DFT results

AgOs(PO4)2 in C2/m; DFT (r2SCAN); CBM effective mass 14.00 m₀
Rb₂UPu₂Se₆ in No. 12; r2SCAN+rVV10; CBM effective mass 7.60 m₀
YbCrTeO6 in P-31c; r2SCAN+U; CBM effective mass 39.00 m₀
TlPrMo2O8 in P4/nnc; DFT (r2SCAN); CBM effective mass 1.60 m₀